At the hybrid DFT (HSE06) level, Ga5Hf (Cmmm) (constrained to the HfAl5 lattice) shows a calculated band gap of 0.0 eV.
At the LDA+SOC level, Ag4HfSc (P4/mmm) shows a density of states within about 0.2 eV of the Fermi level of 0.473 states/eV per atom.